Simulation summary

* dipotassium sulfide (Fm-3m), (111) surface plane, 4.2 Å film: vdW-DF-cx VBM depth below vacuum 2.74 eV
* L12 Cu3Pt, (111) surface plane, 4.3 Å film: PBE ⟨d_NN⟩ 2.578 angstrom, geometric slab thickness excluding atomic radii 2.184 angstrom, minimum interatomic distance 2.572 angstrom
* Cd2ZnS3 (C2), (100) surface, 18.0 Å film: r²SCAN+D4 electron affinity χ 4.25 eV
* ordered Ga0.2Al0.8P (Imm2), (100) surface plane, 3.9 Å film: HSE06@PBE theoretical bandgap 2.94 eV
* In2Ga2P3Sb (Cmm2), neutral Ga-on-Sb antisite, 32-atom cell, from the pure elements: PBE (remark: doubtful: it includes the strain energy of another functional's geometry) energy of formation 1.17 eV
* Li2TaSbO6 (R-3), (11-20) surface plane, 7.8 Å film: HSE06@PBE VBM depth below vacuum 8.51 eV
* scheelite-type RbTcO4 (I41/a), (001) surface, 13.1 Å film: PBEsol electron affinity χ 3.93 eV
* B3 aluminium phosphide: PBEsol+D3(BJ) mean atomic volume 20.1 Å3/atom
* ordered AsSbSe0.5Te2.5, two-dimensional (2D) nanosheet: PBEsol formation energy from the elements -0.04 eV atom⁻¹
* PdNiSi2 (P2_1/m): PBE mean atomic volume 13.7 Å3/atom
* Mn2Al5 (P4/mbm), (100) surface plane, 13.2 Å film: LDA (remark: doubtful: it includes the strain energy of another functional's geometry) surface energy 1.91 J m⁻²
* ordered GaSe0.25S0.75 (Cm): r²SCAN+D3(BJ) theoretical bandgap 1.85 eV
* ordered Ge0.5Si0.5O2 (P2_1), neutral missing O atom (VO) (site 1 of 4), 24-atom cell, from the pure elements: LAK (remark: doubtful: it includes the strain energy of another functional's geometry) energy of formation 5.42 eV
* SiTiN2 (R-3m), (11-20) surface plane, 5.6 Å film: PBE ⟨d_NN⟩ 1.905 angstrom, geometric slab thickness excluding atomic radii 4.239 angstrom, minimum interatomic distance 1.816 angstrom
* NiAs-type chromium antimonide (P6_3/mmc), (11-20) surface plane, 7.9 Å film: PBEsol density of states within about 0.2 eV of the Fermi energy 0.613 states/eV per atom, spin polarisation near the Fermi level 50.07 %, maximum local spin moment 3.242 Bohr magnetons
* ordered Hf0.5Ti0.5O2 (P2_1/m), (010) surface plane, 3.6 Å film: HSEsol (remark: doubtful: the cells may differ in a second way, such as a distortion that only some of them made, so their differences needn't come from the stated change) VBM depth below vacuum 8.97 eV
* LaYO3 (P21/m), (010) surface, 5.6 Å film: HSE06@PBE electron affinity χ 1.09 eV
* ordered InGa0.5Al1.5PN2 (P1): PBEsol (remark: doubtful: it includes the strain energy of another functional's geometry) formation energy referenced to the P31m phases of In2GaAl3N6 and In2GaAl3P6 81.80 meV/atom
* NiSb2 (Pnnm), (010) surface, 9.6 Å film: r²SCAN (remark: doubtful: it includes the strain energy of another functional's geometry) surface energy 0.81 J m⁻²
* ordered Zr0.5Ti0.5NCl (P2/m), two-dimensional (2D) nanosheet, 2 layers: r²SCAN theoretical smallest direct gap 1.902 eV
* BeZnSe2 (I-42d), Al substituting for Zn, 1 in 8: r²SCAN+rVV10 (remark: doubtful: the moment doesn't fit the electron count, so bands are partly filled on this k-mesh) total spin moment per cell 0.552 Bohr magnetons, maximum local spin moment 0.096 Bohr magnetons
* ordered Hg0.5Zn0.5Se0.5Te0.5 (R3m), (11-20) surface plane, 8.5 Å film: PBE (remark: doubtful: it includes the strain energy of another functional's geometry) surface energy 0.10 J m⁻²
* Na2Ag3Cl5 (C2/m): PBEsol formation energy from the elements -0.99 eV atom⁻¹
* manganese silicon nitride (Pna2_1), Si-site Sb (SbSi), 1 in 8: r²SCAN+rVV10 (remark: doubtful: it includes the strain energy of another functional's geometry) substitution energy E_sub 6.30 eV